Computed values

According to LAK on r2SCAN geometries, an O atom (bonded to 1 In, 1 Ga and 1 Zn at 1.89 to 2.00 Å) in amorphous InGaZnO4 of low density (5.24 g/cm³) (defect-free, quenched sample 8) (remark: such values missed their lab check; a learned potential made the glass) has a ¹⁷O quadrupolar coupling constant C_Q of 4.54 MHz.

At the HSE06 on r2SCAN geometries level, an O atom (bonded to 4 In; 3.03 Å from the defect) at an O vacancy holding one H (charge -1; as H on metal; the missing O was bonded to 3 In; nearest metals Ga at 1.6 Å, In at 2.1 Å, In at 2.1 Å, In at 2.2 Å and In at 3.9 Å) in amorphous mixed oxide of indium, gallium and zinc in the atomic proportions 10:1:1 (remark: such values missed their lab check; a learned potential made the glass; it may ionize in a larger cell; metals trap two of the electrons, and in HSE06 such forms are almost never as stable as charge +1) shows a ¹⁷O quadrupolar coupling constant C_Q of 2.90 MHz.

According to LAK on r2SCAN geometries, an O atom (bonded to 2 In and 1 Ga; to 1 In and 2 Ga without the defect; 2.96 Å from the defect) at interstitial H (charge +1; as a hydroxyl; nearest metals Ga at 2.3 Å, Ga at 2.3 Å, Ga at 2.5 Å, Ga at 2.9 Å and In at 3.2 Å) in a-InGaO (In:Ga = 1:1) (remark: such values missed their lab check; a learned potential made the glass) has a ¹⁷O quadrupolar coupling constant C_Q of 3.37 MHz.